Simulation summary

When the electron-attachment-induced cleavage of vapor-phase SeOF4 into neutral SeOF3 and the atomic fluorine anion is calculated with PBE0-D3(BJ)//ωB97X-D3(BJ) (remark: not checked against measurements), the thermochemical threshold Eth(0 K) is -0.34 eV.
When the electron-attachment-induced cleavage of vapor-phase CaI2 into neutral CaI and the atomic iodine anion is calculated with r2SCAN-D4//ωB97X-D3(BJ) (remark: not checked against measurements), the thermochemical threshold Eth(0 K) is 0.72 eV.
When the gas-phase dissociative electron attachment e⁻ + Cu(acac)(SMe2) → Cu(acac)⁻ + Me2S (acac: acetylacetonato) is calculated with r2SCAN-D4//ωB97X-D3(BJ) (remark: not checked against measurements), the thermochemical threshold Eth(0 K) is 1.05 eV.
When the gas-phase dissociative electron attachment e⁻ + ZrF(NMe2) → ZrF⁻ + NMe2 is calculated with CCSD(T)//ωB97X-D3(BJ) (remark: not checked against measurements; a ground state's spin is unsure), the thermochemical threshold Eth(0 K) is 2.96 eV.
We ran PBE0-D3(BJ)//ωB97X-D3(BJ) on the gas-phase DI channel e⁻ + GeOBr2 → 2e⁻ + GeBr2⁺ + O (remark: not checked against measurements) and found that its thermochemical threshold Eth(0 K) is 12.79 eV.
When the gas-phase dissociative electron attachment e⁻ + SeCl(OEt) → SeCl⁻ + OEt is calculated with PBE0-D3(BJ)//ωB97X-D3(BJ) (remark: not checked against measurements; a structure keeps a stray imaginary mode), the thermochemical threshold Eth(0 K) is -0.15 eV.
We ran ωB97M-V//ωB97X-D3(BJ) on NCO⁻ formation from SiH3(NCO) by gas-phase DEA with loss of neutral SiH3 (remark: not checked against measurements) and found that its thermochemical threshold Eth(0 K) is 1.50 eV.
We ran PBE0-D3(BJ)//ωB97X-D3(BJ) on the gas-phase dissociative electron attachment e⁻ + SiI(NMe2) → SiI⁻ + NMe2 (remark: not checked against measurements) and found that its thermochemical threshold Eth(0 K) is 2.20 eV.
We ran B2GP-PLYP-D3(BJ)//ωB97X-D3(BJ) on the gas-phase dissociative ionization e⁻ + AsHF → AsF + H⁺ + 2 e⁻ (remark: not checked against measurements) and found that its thermochemical threshold Eth(0 K) is 16.28 eV.
We ran B2GP-PLYP-D3(BJ)//ωB97X-D3(BJ) on the gas-phase dissociative electron attachment e⁻ + RuBr(CO)4 → Ru(CO)4⁻ + Br (remark: not checked against measurements) and found that its thermochemical threshold Eth(0 K) is 0.25 eV.
When the gas-phase ion-pair formation e⁻ + WOCl4(NHMe2) → WOCl3(NHMe2)⁺ + Cl⁻ + e⁻ is calculated with B2GP-PLYP-D3(BJ)//ωB97X-D3(BJ) (remark: not checked against measurements), the thermochemical threshold Eth(0 K) is 6.40 eV.
We ran r2SCAN-D4//ωB97X-D3(BJ) on the gas-phase DI channel e⁻ + InHI2 → 2e⁻ + InI2⁺ + H (remark: not checked against measurements) and found that its thermochemical threshold Eth(0 K) is 10.05 eV.
We ran CCSD(T)//ωB97X-D3(BJ) on the gas-phase dissociative electron attachment e⁻ + AlH2(SMe) → AlH(SMe) + H⁻ (remark: not checked against measurements) and found that its thermochemical threshold Eth(0 K) is 2.85 eV.
When the gas-phase dissociative electron attachment e⁻ + GaMe2(acac) → GaMe2⁻ + acac (acac: acetylacetonato) is calculated with PBE0-D3(BJ)//ωB97X-D3(BJ) (remark: not checked against measurements), the thermochemical threshold Eth(0 K) is 3.69 eV.
When formation of the NH2⁺ fragment ion via e⁻ + Sb(NH2) → Sb + NH2⁺ + 2e⁻ in the gas phase is calculated with ωB97M-V//ωB97X-D3(BJ) (remark: not checked against measurements; a ground state's spin is unsure), the thermochemical threshold Eth(0 K) is 13.49 eV.
When the gas-phase dissociative ionization e⁻ + TeOBr → TeBr + O⁺ + 2 e⁻ is calculated with PBE0-D3(BJ)//ωB97X-D3(BJ) (remark: not checked against measurements), the thermochemical threshold Eth(0 K) is 17.32 eV.
We ran PBE0-D3(BJ)//ωB97X-D3(BJ) on the gas-phase dissociative electron attachment e⁻ + RhCp(CO)2 → Rh(CO)2 + Cp⁻ (remark: not checked against measurements) and found that its thermochemical threshold Eth(0 K) is 1.96 eV.
We ran r2SCAN-D4//ωB97X-D3(BJ) on the gas-phase dissociative ionization e⁻ + B(allyl)Me2 → BMe2 + allyl⁺ + 2 e⁻ (remark: not checked against measurements) and found that its thermochemical threshold Eth(0 K) is 11.62 eV.
We ran ωB97M-V//ωB97X-D3(BJ) on the gas-phase dissociative ionization e⁻ + GeH(NMe2) → GeH + NMe2⁺ + 2 e⁻ (remark: not checked against measurements; a ground state's spin is unsure; the ion is taken intact, though it has a lower isomer) and found that its thermochemical threshold Eth(0 K) is 12.09 eV.
We ran ωB97M-V//ωB97X-D3(BJ) on LaBr2⁻ formation by electron attachment to gas-phase LaBr3 with loss of a neutral bromine atom (remark: not checked against measurements) and found that its thermochemical threshold Eth(0 K) is 3.28 eV.
When the gas-phase dissociative electron attachment e⁻ + ZrCl3(dmp) → ZrCl2(dmp) + Cl⁻ (dmp: 3-dimethylaminopropyl) is calculated with B2GP-PLYP-D3(BJ)//ωB97X-D3(BJ) (remark: not checked against measurements), the thermochemical threshold Eth(0 K) is 1.48 eV.
When the gas-phase dissociative ionization e⁻ + IrCp(CNMe) → IrCp + CNMe⁺ + 2 e⁻ (CNMe: methyl isocyanide) is calculated with PBE0-D3(BJ)//ωB97X-D3(BJ) (remark: not checked against measurements; a ground state's spin is unsure), the thermochemical threshold Eth(0 K) is 14.28 eV.
We ran B2GP-PLYP-D3(BJ)//ωB97X-D3(BJ) on the gas-phase dissociative ionization e⁻ + Si(OH)(OMe)3 → Si(OH)(OMe)2 + OCH3⁺ (rearranged) + 2 e⁻ (remark: not checked against measurements) and found that its thermochemical threshold Eth(0 K) is 12.48 eV.
We ran PBE0-D3(BJ)//ωB97X-D3(BJ) on the electron-attachment-induced cleavage of vapor-phase CHF2CF2 into neutral CHF2CF and the atomic fluorine anion (parent molecule: 1,1,2,2-tetrafluoroethyl radical) (remark: not checked against measurements) and found that its thermochemical threshold Eth(0 K) is 1.79 eV.
We ran CCSD(T)//ωB97X-D3(BJ) on the BrO + O⁺ + 2e⁻ channel in the electron ionization of gas-phase BrO2 (remark: not checked against measurements) and found that its thermochemical threshold Eth(0 K) is 15.59 eV.
When the gas-phase dissociative electron attachment e⁻ + MoCpCl(CO)3 → MoCl(CO)3⁻ + Cp is calculated with B2GP-PLYP-D3(BJ)//ωB97X-D3(BJ) (remark: not checked against measurements), the thermochemical threshold Eth(0 K) is -0.04 eV.
When SiH⁻ formation by electron attachment to gas-phase SiHCl with loss of a neutral chlorine atom is calculated with CCSD(T)//ωB97X-D3(BJ) (remark: not checked against measurements), the thermochemical threshold Eth(0 K) is 3.13 eV.
We ran B2GP-PLYP-D3(BJ)//ωB97X-D3(BJ) on the gas-phase ion-pair formation e⁻ + SiH2(OEt)2 → SiH(OEt)2⁺ + H⁻ + e⁻ (remark: not checked against measurements) and found that its thermochemical threshold Eth(0 K) is 9.53 eV.
We ran B2GP-PLYP-D3(BJ)//ωB97X-D3(BJ) on the gas-phase dissociative electron attachment e⁻ + SnMe(SiH3) → SnMe⁻ + SiH3 (remark: not checked against measurements) and found that its thermochemical threshold Eth(0 K) is 1.37 eV.
We ran B2GP-PLYP-D3(BJ)//ωB97X-D3(BJ) on the gas-phase dissociative ionization e⁻ + PbCl → Pb + Cl⁺ + 2 e⁻ (remark: not checked against measurements; an atom's spin-orbit lowering may be too small) and found that its thermochemical threshold Eth(0 K) is 16.18 eV.
We ran ωB97M-V//ωB97X-D3(BJ) on the gas-phase dissociative electron attachment e⁻ + Mo(iPrCp)H → MoH + iPrCp⁻ (remark: not checked against measurements; a ground state's spin is unsure) and found that its thermochemical threshold Eth(0 K) is 1.41 eV.
We ran r2SCAN-D4//ωB97X-D3(BJ) on the gas-phase dissociative electron attachment e⁻ + NiCl2(OMe2) → NiCl(OMe2)⁻ (as loosely held pieces) + Cl (remark: not checked against measurements; a ground state's spin is unsure) and found that its thermochemical threshold Eth(0 K) is 3.24 eV.